rev-vdW-DF2 gives the reaction Cu(P(CH3)3)(acac)* → Cu(acac)* + P(CH3)3* on Al-terminated θ-CuAl2(001) precovered with 2.7 CH3CH(CH2)CH3 per nm² (1.83 nm² cell, acac: acetylacetonate) (remark: this method missed its lab check on clean surfaces' barriers; the surface itself rearranges; a bond is so stretched that an adsorbate may be little more than its pieces; the layer rearranges into a higher form than its reference, and a lower one may exist; an adsorbed state may be short-lived; it may split as it lands; the saddle has no imaginary mode on a rigid slab; the search may have missed a lower arrangement of the layer; further bonds break past the saddle) an ETS − EIS, with the adsorbed reactant as initial state of 0.92 eV.
r2SCAN+rVV10//rev-vdW-DF2 gives the reaction Co(acac)3* → Co(acac)2* + acac* on Si-terminated CoSi2(111) precovered with 4.0 Si per nm² (1.49 nm² cell, acac: acetylacetonate) (remark: the same calculation in rev-vdW-DF2 missed its lab check on clean surfaces' barriers; DFT didn't follow the whole path) an ETS − EIS, with the adsorbed reactant as initial state of 0.33 eV and an energy of the activated complex relative to the reactant in the gas phase of -1.20 eV.
rev-vdW-DF2 predicts that the reaction Rh(acac)* → Rh* + acac* on Rh(100) (acac: acetylacetonate) (remark: this method missed its lab check; the barrier may be too low, as DFT didn't follow the whole path) has an ETS − EIS, with the adsorbed reactant as initial state of 0.86 eV.
r2SCAN+rVV10//rev-vdW-DF2 gives the reaction SiCl4* → SiCl3* + Cl* on Si-terminated Mo3Si(110) precovered with 5.9 I per nm² (1.35 nm² cell) (remark: the same calculation in rev-vdW-DF2 missed its lab check on clean surfaces' barriers; the layer rearranges into a higher form than its reference, and a lower one may exist; DFT didn't follow the whole path) an ETS − EIS, with the adsorbed reactant as initial state of 2.90 eV and an energy of the activated complex relative to the reactant in the gas phase of 2.56 eV.
RPBE//rev-vdW-DF2 predicts that the bond-breaking step CHCHCHC* → C2H2* + CHC* on C54-TiSi2(131) (a < b < c) terminated in Si/Ti has an ETS − EIS, with the adsorbed reactant as initial state of 2.02 eV.
RPBE//rev-vdW-DF2 predicts that the reaction SiH3CH3* → CH3* + SiH3* on Ru/Si-terminated CsCl-type RuSi(110) precovered with 13.4 O per nm² (0.97 nm² cell) (remark: the surface itself rearranges; the layer rearranges into a lower form than its reference; it may split as it lands; the layer has a lower arrangement that the search missed; counts from the reactant's rearranged layer; the top may be too high, as its layer is in a higher form than the reactant's; may include a further rebuilding of the surface; the reactant is unbound in this method, so this means little) has an ETS − EIS, with the adsorbed reactant as initial state of 4.64 eV.
rev-vdW-DF2 predicts that the surface reaction SiH2Cl2(ads) → SiHCl2(ads) + H(ads) on Co/Si-terminated CoSi(100) initially covered with PF3 at 4.3 per nm² (1.17 nm² surface supercell) (remark: this method missed its lab check on clean surfaces' barriers) has an ETS − EIS, with the adsorbed reactant as initial state of 0.15 eV, a reverse reaction barrier with respect to separately adsorbed products of 0.26 eV, an energy of the activated complex relative to the reactant in the gas phase of -0.73 eV and a ΔETS relative to the clean surface (gas-phase reference for both) of 0.63 eV.
RPBE//rev-vdW-DF2 gives dissociation of adsorbed CH3C(C)NC(CH2)NC(CH2)CH2 into adsorbed CH3C(C)NCCH2 and CH2C(CH2)N on Al/Cu-terminated η2-CuAl(001) (axis setting b < c < a) an ETS − EIS, with the adsorbed reactant as initial state of 1.02 eV.
rev-vdW-DF2 predicts that SiH3Br* ⟶ SiH3* + Br* on the Si-terminated ZrSi2(021) surface (c < a < b) (remark: this method missed its lab check) has an ETS − EIS, with the adsorbed reactant as initial state of 0.12 eV and an energy of the activated complex relative to the reactant in the gas phase of -0.41 eV.
rev-vdW-DF2 predicts that the dissociation of adsorbed Ni(PF3)4 into adsorbed Ni(PF3)3 and PF3 on the Al-terminated Ni2Al3(10-11) surface (remark: this method missed its lab check; only an estimate, as no saddle converged) has an ETS − EIS, with the adsorbed reactant as initial state of 0.77 eV and an energy of the activated complex relative to the reactant in the gas phase of 0.27 eV.
RPBE//rev-vdW-DF2 gives the reaction SiH3CH3* → SiH2CH3* + H* on Ni/Si-terminated NiSi(111) precovered with 1.9 (Cp) per nm² (1.54 nm² surface supercell) (remark: an adsorbed state may be short-lived) an ETS − EIS, with the adsorbed reactant as initial state of 0.34 eV.
rev-vdW-DF2 predicts that the elementary step CH2CH(CH)O* + * → CHCH(CH)O* + H* on Ir(100) (remark: this method missed its lab check) has an ETS − EIS, with the adsorbed reactant as initial state of 0.67 eV.
rev-vdW-DF2 predicts that the reaction Mo(CH3C(CH2)(CH3)N)((CH3)3CN)(N(CH3)2)2* → Mo((CH3)3CN)(N(CH3)2)2* + CH3C(CH2)(CH3)N* on Si-terminated Mo5Si3(110) (remark: this method missed its lab check) has an ETS − EIS, with the adsorbed reactant as initial state of 1.22 eV.
rev-vdW-DF2 gives the reaction Ru(hfac)2(CO)2* → Ru(hfac)2(CO)* + CO* on Ru(0001) precovered with 12.6 Si per nm² (1.59 nm² cell, hfac: hexafluoroacetylacetonate) (remark: this method missed its lab check on clean surfaces' barriers; an adsorbed state may be short-lived; the layer has a lower arrangement that the search missed; the surface itself rearranges; the search may have missed a lower arrangement of the layer) an ETS − EIS, with the adsorbed reactant as initial state of 0.99 eV.
RPBE//rev-vdW-DF2 predicts that the reaction Ti(NH3)CpCl2* → Ti(NH3)CpCl* + Cl* on N/Ti-terminated TiN(100) has an ETS − EIS, with the adsorbed reactant as initial state of 0.14 eV.
r2SCAN+rVV10//rev-vdW-DF2 predicts that the reaction BHOC(CH3)(CHC(CH3)(O))* → BOC(CH3)(CHC(CH3)(O))* + H* on Mo(111) (remark: the same calculation in rev-vdW-DF2 missed its lab check) has an ETS − EIS, with the adsorbed reactant as initial state of 0.21 eV.
rev-vdW-DF2 gives the elementary step CH3CNH* + * → CH2CNH* + H* on Pt(111) (remark: this method missed its lab check) an ETS − EIS, with the adsorbed reactant as initial state of 1.34 eV.
rev-vdW-DF2 predicts that the reaction AlH3(N(CH3)3)* → AlH3* + N(CH3)3* on Al-terminated RuAl(100) precovered with 1.9 dmbd per nm² (1.61 nm² cell, dmbd: 2,3-dimethylbutadiene) (remark: this method missed its lab check on clean surfaces' barriers; only an estimate, as no saddle converged) has an ETS − EIS, with the adsorbed reactant as initial state of 1.05 eV and an energy of the activated complex relative to the reactant in the gas phase of -0.99 eV.
r2SCAN+rVV10//rev-vdW-DF2 predicts that the surface reaction Ti(CH3CH(CH2)O)(ads) → Ti(ads) + CH3CH(CH2)O(ads) on Ti5Si3(0001), Si/Ti-terminated (remark: the same calculation in rev-vdW-DF2 missed its lab check; run without spin, with rev-vdW-DF2's change with spin added; the barrier may be too low, as DFT didn't follow the whole path) has an ETS − EIS, with the adsorbed reactant as initial state of 1.45 eV.
optB88-vdW//rev-vdW-DF2 gives the reaction Rh(CH2CHCH2)(CO)2* → Rh(CO)2* + CH2CHCH2* on Si-terminated MnP-type RhSi(011) (axes b < a < c) precovered with 12.6 Si per nm² (1.58 nm² cell) (remark: the same calculation in rev-vdW-DF2 missed its lab check on clean surfaces' barriers; an adsorbed state may be short-lived; the search may have missed a lower arrangement of the layer) an ETS − EIS, with the adsorbed reactant as initial state of 0.19 eV.
optB88-vdW//rev-vdW-DF2 gives the fragmentation of the Si(CH3)3(OC(CH3)(CHC(CH3)(O))) adsorbate into surface-bound Si(CH3)2(OC(CH3)(CHC(CH3)(O))) and CH3 species on the cobalt (0001) surface (remark: the same calculation in rev-vdW-DF2 missed its lab check; DFT didn't follow the whole path) an ETS − EIS, with the adsorbed reactant as initial state of 1.31 eV and an energy of the activated complex relative to the reactant in the gas phase of -0.68 eV.
rev-vdW-DF2 predicts that the reaction TaF5* → TaF4* + F* on Al-terminated Al3Ta(110) precovered with 17.9 Ta per nm² (1.4 nm² cell) (remark: this method missed its lab check on clean surfaces' barriers; an adsorbed state may be short-lived; it may split as it lands) has an ETS − EIS, with the adsorbed reactant as initial state of 0.14 eV.
RPBE//rev-vdW-DF2 gives the elementary step Ta(NH)F5* → Ta(NH)F4* + F* on the N-terminated (10-11) surface of ε-phase TaN an ETS − EIS, with the adsorbed reactant as initial state of 0.01 eV.
optB88-vdW//rev-vdW-DF2 gives Hf(NH)I3* → Hf(NH)I2* + I* on Hf/N-terminated HfN(100) (remark: the same calculation in rev-vdW-DF2 missed its lab check) an ETS − EIS, with the adsorbed reactant as initial state of 0.60 eV.